formula	space group	case	functional	remark	result
gas-phase dissociative electron attachment e⁻ + Mo(Me-amd) → Mo + Me-amd⁻	-	Me-amd: N,N'-dimethylacetamidinato	r²SCAN-D4//ωB97X-D3(BJ)	not checked against measurements	thermochemical threshold at 0 K 0.91 eV
cubic boron nitride	-	N-site H (HN)	DD-RSH-CAM	-	minimum H–B interatomic distance in charge state +2 1.69 Å; magnitude of the H displacement from its lattice site for defect charge +2 0.07 Å; minimum H–B interatomic distance in charge state +1 1.23 Å; magnitude of the H displacement from its lattice site for defect charge +1 0.48 Å; minimum H–B interatomic distance in charge state 0 1.11 Å; magnitude of the H displacement from its lattice site for defect charge 0 0.68 Å
W_3 cluster on the clean Ti-terminated TiN(111) surface	-	best structure from the search, no reaction with the substrate	RPBE	the same calculation in r2SCAN+rVV10 missed its lab check; the program warned about an electronic state; the slab's magnetism may be an artefact	energy per atom to break the cluster up completely into isolated adatoms on the surface 1.03 eV; E$_{detach}$ (one atom to an isolated adatom) 1.47 eV
gas-phase dissociation SiCl2(OtBu) → SiCl2 + OtBu	-	-	PBE0-D3(BJ)//ωB97X-D3(BJ)	not checked against measurements	0 K bond dissociation energy 3.13 eV
Si$_{3}$N$_{4}$ (silicon nitride)	-	primary Si recoil, β-Si$_{3}$N$_{4}$ structure, PKA coordinated by 4 N, 182-atom supercell, 0 K, recoil direction ~3° from [10-10] and 51° from the direction to a bonded neighbor, impact parameter 1.1 Å with the Si atom 2.8 Å ahead, single trajectory at a PKA energy of 35.7 eV	r²SCAN molecular dynamics	-	E$_{kin}$ of the PKA at 37.35 fs 1.43 eV; E$_{kin}$ of the PKA at 57.41 fs 0.08 eV; E$_{kin}$ of the PKA at 83.81 fs 0.13 eV; E$_{kin}$ of the PKA at 125.07 fs 0.14 eV; E$_{kin}$ of the PKA at 185.96 fs 0.00 eV
(OH + H)/Si(100)-(2×1) (one pair per dimer, all OH on one side of the row)	-	C atom (in C6H19N3Sn; bonded to 3 H and N; one of 6 alike) of reacted Sn(NMe2)4 (split into C6H19N3Sn (with H from the slab, on Si) and C2H6N (on Si)), surface concentration Γ = 0.85 nm⁻²	r²SCAN ΔSCF on r²SCAN+rVV10 geometries	its lab check passed, but had no case like this; other products may be lower	carbon 1s ionisation energy referred to the adsorbate-free surface's vacuum level after calibration against a single measured line 290.53 eV
*NH$_{2}$ → *NH + *H on the Co/Si-terminated CoSi$_{2}$(110) facet	-	-	harmonic transition-state theory on r²SCAN+rVV10//rev-vdW-DF2	the same calculation in rev-vdW-DF2 missed its lab check on barriers	log10(k$_{f}$/s⁻¹) at 200 °C 1.8; log10(k$_{f}$/s⁻¹) at 300 °C 3.8; log10(k$_{f}$/s⁻¹) at 400 °C 5.2; log10 of the reverse rate constant in s⁻¹ at 300 °C, per site at unit coverages 2.9
amorphous In$_{2}$O$_{3}$	-	In atom (bonded to 5 O at 2.12 to 2.18 Å), pristine, quenched model 1	LAK on r²SCAN geometries	such values missed their lab check, which had only other elements; a learned potential made the glass; the sign means little, as η is near 1	¹¹⁵In NMR quadrupolar coupling parameter C_Q 144 MHz
the aqueous oxidation of the Ge-H bond of GeH(GeH3)2-H (a cluster model of germanium) by H2O2	-	3 further explicit waters, etchant at 1 mol/L, one-step oxidation	ωB97M-V/SMD//B3LYP-D4	this method missed its lab check; B3LYP-D4 and ωB97M-V disagree, so the saddle may be misplaced; probably too high, as this functional overestimates saddles with a long O-O bond; ωB97M-V's barriers for Ge and SiGe are far above those from measured etch rates	overall free-energy barrier ΔG‡ (25 °C, largest climb from the reactants or any earlier minimum) 159.6 kJ/mol; log10 of the reaction rate per bond in 1/s from the Eyring equation at 25 °C with 1 M etchant -15.2; base-10 logarithm of the second-order rate constant per bond in L/(mol·s) from the Eyring equation at 25 °C and infinite dilution -15.2
reaction IrF6(g) + 2 NH3(g) → Ir(s) + N2(g) + 6 HF(g)	-	-	r²SCAN+rVV10//rev-vdW-DF2	this method missed its lab check, putting depositions too far uphill	electronic reaction energy ΔE$_{r}$ -3.91 eV; free energy of reaction, ΔG$_{r}$, at 200 °C and a partial pressure of 1 bar for each gas -6.82 eV; free energy of reaction, ΔG$_{r}$, at 300 °C and a partial pressure of 1 bar for each gas -7.38 eV; free energy of reaction, ΔG$_{r}$, at 400 °C and a partial pressure of 1 bar for each gas -7.93 eV
4-layer stack of H-MoTe2 in AbA BcB AbA BcB stacking	-	site letters run upward, anions uppercase, external field D/ε0 measured along the upward normal, nuclei fixed, step = V$_{above}$ − V$_{below}$ in vacuum once the external field's own potential is taken out	r²SCAN+rVV10	not checked against measurements	electrostatic potential jump at a displacement field of 2 V/nm 4988.9 mV
water-induced Ti–O bond scission in aqueous Ti(OH)$_{2}$F-OTi(OH)$_{3}$ (a molecular model of TiO$_{2}$)	-	3 extra explicit H2O, pure water, hydrolysis reaction	r²SCAN-D4/SMD//B3LYP-D4	this method missed its lab check; includes the metal's uptake of water; the metal may hold too few waters; forms with a further bridge, which can be much lower, were left out	relative Gibbs energy of the pre-reactive complex (25 °C, separated reactants as zero) -12.3 kJ/mol; G(TS) − ΣG(isolated reactants) for Ti–O bond cleavage at 25 °C 30.2 kJ/mol; relative free energy of the product complex (PC) at 25 °C, with the sum of the isolated reactants set to zero 20.6 kJ/mol
Ga-Zn-O in the amorphous phase (Ga:Zn at. ratio 1:5)	-	Ga atom (bonded to 4 O; 3.76 Å from the defect) at an O vacancy (charge 0; the missing O was bonded to 1 Ga and 2 Zn; nearest metals Ga at 1.6 Å, Zn at 1.7 Å, Zn at 2.4 Å, Zn at 2.8 Å and Zn at 2.8 Å)	HSE06 on r²SCAN geometries	such values missed their lab check; a learned potential made the glass	⁷¹Ga quadrupolar coupling constant C_Q -13.8 MHz
SiO$_{2}$ on (001) silicon (model 4)	-	Si atom (bonded to 2 O at 1.62 to 1.65 Å and 2 Si at 2.34 to 2.38 Å; 2.3 Å into the Si from the interface) in a stack	HSE	one small model of the interface	IAO partial charge on Si in the ground state 1.07 e
formation of the MnOBr⁺/Br⁻ ion pair (cation rearranged) in electron collisions with free MnOBr$_{2}$ molecules	-	-	ωB97M-V//ωB97X-D3(BJ)	not checked against measurements	thermochemical threshold at 0 K 8.28 eV
OH(ads) on Rh(111)	-	-	RPBE//rev-vdW-DF2	the same calculation in rev-vdW-DF2 missed its lab check	formation energy relative to H$_{2}$O(g) and H$_{2}$(g) 0.53 eV
freestanding (111)-oriented Hf$_{0.5}$Zr$_{0.5}$O$_{2}$ thin film 5 cation layers thick, cut from the ferroelectric orthorhombic Pca2_1 phase	-	polar c axis, alternating Hf and Zr planes, under +3% biaxial strain, clean surfaces	r²SCAN+rVV10	not checked against measurements	average bond length of 2-fold coordinated O at the negative polar surface 2.02 Å; mean QTAIM charge of O coordinated by 2 cations at the negative-polarization surface -1.27 e; average bond length of 3-fold coordinated O at the negative polar surface 2.18 Å; mean QTAIM charge of O coordinated by 3 cations at the negative-polarization surface -1.34 e; average bond length of 4-fold coordinated O at the negative polar surface 2.25 Å; mean QTAIM charge of O coordinated by 4 cations at the negative-polarization surface -1.34 e
(131) twin boundary in C54 TiSi$_{2}$	-	axes labelled shortest to longest as a, b, c	GGA-PBEsol	not checked against measurements	interfacial energy of the grain boundary 0.560 J/m^2
hydrogen interstitial (H_i) in low-density amorphous InGaZnO$_{4}$, density 5.24 g/cc	-	mean value over the sites	DD-PBE0	a learned potential made the glass; not checked against measurements; leaves out levels buried in the valence band, so may be too shallow; some of its traps are shallow in r2SCAN, and may ionise in a larger cell	filled Kohn-Sham defect level relative to the conduction band minimum (charge -1, as a hydroxyl beside two trapped electrons) -2.24 eV
one I atom filling a single Al vacancy 2.2 Å beneath the Al/Ir-terminated (110) facet of IrAl	-	-	BEEF-vdW on rescaled rev-vdW-DF2 geometries	the same calculation in rev-vdW-DF2 missed its lab check on pure metals; metastable, as the impurity lies over 1 eV lower away from the site	incorporation energy of I in place of Al (I supplied by gaseous HI minus ½ H$_{2}$, displaced atom going to crystalline Al) 6.32 eV; E$_{segr}$ from a like site at 4.4 Å depth to this site (negative if exothermic) -1.05 eV
single Fe atom adsorbed on a suspended 2H-WSe$_{2}$ monolayer	-	-	dielectric-dependent range-separated hybrid r²SCAN	a charge is only barely stable	highest thermodynamically stable charge state 1 e; lowest thermodynamically stable charge state -1 e
Gd/Sc co-doped HfO$_{2}$ (3.12/3.12 cat.%, antipolar o-phase, Pbca) with 1.56% of its O sites vacant for charge balance	-	fully relaxed Hf$_{30}$GdScO$_{63}$ supercell, one special quasi-random structure	r²SCAN	not checked against measurements	shortest axis of the pseudocubic unit cell 5.026 Å; intermediate pseudo-cubic cell parameter 5.076 Å; longest pseudocubic lattice parameter 5.239 Å
near-interface O vacancy with H incorporated in an amorphous Al$_{2}$O$_{3}$/bixbyite In$_{2}$O$_{3}$(001) stack	-	0.0 Å past interface 1 into the bixbyite In$_{2}$O$_{3}$	r²SCAN	one site in one model; the passivant doesn't stay bonded at the defect; a nearby site is lower; a lower state of another sort isn't counted; the same calculation in HSE06 missed its lab check	ε(+3/+1) relative to the valence band maximum of bixbyite In$_{2}$O$_{3}$ 1.13 eV
disordered RuO$_{2}$ layer on Ru(0001), with 3.8 OH per nm² (a model of ruthenium's native oxide)	-	HfCl4 adsorbed on a full inhibitor layer of acetic acid (bound by AcOH + OH* → C2H3O2* + H2O; 3.8 per nm²), 1.57 nm² supercell, gas pressure 10 Pa	transition-state theory on rev-vdW-DF2//r²SCAN+rVV10	not checked against measurements; its electronic state is in doubt; one patch of a glass that a learned potential made; with estimated vibrations	base-10 logarithm of the equilibrium fractional coverage of the intact adsorbate at 250 °C, without reactions -0.3
a-InGaZnO (In:Ga:Zn = 1:1:2) with one O atom replaced by F	-	O site with Ga–O = 1.90 Å, Zn–O = 2.08, 2.25 Å and In–O = 2.09 Å before defect formation	HSE06 (relaxed in HSE06)	a learned potential made the glass; not checked against measurements; one site in one model; the ion has left its site, so it's more like an interstitial near a neutral vacancy; includes a lasting rearrangement of the glass	transition level ε(1+/1-) measured down from the CBM -0.20 eV
gas-phase addition reaction of WOCl$_{4}$ with N$_{2}$H$_{4}$ giving W(NH$_{2}$NH)(OH)Cl$_{4}$	-	-	ωB97M-V//ωB97X-D3(BJ)	not checked against measurements	activation enthalpy at 298 K relative to the separated reactants on the singlet surface 38.5 kJ/mol
cubic Al (aluminum)	Fm-3m, #225	interstitial nitrogen paired with off-centre substitutional sulfur on the aluminum site, 3.49 Å pair in a 108-site cell, first shells of 4 Al for N and 3 Al for S, 1 host atom common to both	r²SCAN	not checked against measurements; may include binding to the vacancy beside S	binding energy E$_{b}$ (positive values indicate an attractive interaction) 0.148 eV
amorphous TiO$_{2}$ with 4.1 OH/nm²	-	reaction O-H* + HfCl4 → O-HfCl3* + HCl at a full inhibitor layer of trimethoxy(propyl)silane (bound by Si(nPr)(OMe)3 + H* → SiC5H13O2* + CH4O; 2.0 per nm²), less one molecule per cell,, 1.46 nm² supercell, gas pressure 10 Pa	transition-state theory on rev-vdW-DF2//r²SCAN+rVV10	not checked against measurements; an unconfirmed saddle; one patch of a glass that a learned potential made; with estimated vibrations	E$_{a}$(from adsorbed state, 250 °C) in the Arrhenius rate law 0.59 eV; log10[k(250 °C)/s⁻¹] for the adsorbed precursor state reacting 7.5; log10 of the rate constant of the reverse reaction in s⁻¹ at 250 °C 12.5; decadic logarithm of the reaction probability per incident molecule at 250 °C 0.0
amorphous SiO$_{2}$ with 4.1 OH/nm²	-	reaction O-H* + O-SiCl3* → (O)2SiCl2* + HCl (later ligand exchange; following O-H* + SiCl4 → O-SiCl3* + HCl; the grafted Si is bonded to one O of the surface), 1.45 nm² supercell	transition-state theory on RPBE//r²SCAN+rVV10	r2SCAN+rVV10 missed its lab check on barriers; one patch of a glass that a learned potential made	log10 of the rate constant in s⁻¹ at 100 °C -5.8; log10 of the rate constant in s⁻¹ at 200 °C -2.2; log10 of the rate constant in s⁻¹ at 300 °C 0.1; log10 of the rate constant in s⁻¹ at 400 °C 1.7
reaction PhEt* → cyclo[C(CH2CH2)CHCHCHCHCH]* + H* on Ru(10-15)	-	PhEt: ethylbenzene	RPBE//rev-vdW-DF2	-	reaction barrier measured from the adsorbed reactant 0.43 eV; transition-state level on the energy profile, with the gas-phase reactant as zero -0.32 eV
substitutional Bi on the Ta site in amorphous TaN	-	averaged over the different sites	r²SCAN	not checked against measurements; a learned potential made the glass; some hops end in hardly any well; some hops differ from the host atom's; only 1 site gave a value; sites were chosen for an easy hop of the host's atom	ΔQ relative to Ta self-diffusion (ΔE$_{m}$ − E$_{b}$, vacancy mechanism, E$_{b}$ > 0 for attraction) -1.75 eV
rhombohedral perovskite lanthanum aluminate	-	pair made of a H interstitial defect and a La vacancy ($\mathrm{H_{i}}$–$\mathrm{V_{La}}$), charge -2, atom: O with 1 H at 0.97 Å, 2 Al at 1.99 Å and 3 La at 2.72 to 3.13 Å, 1.0 Å from the defect	PBEsol ΔSCF on r²SCAN geometries	such values missed their lab check	O 1s binding energy shift with respect to the pristine bulk 2.07 eV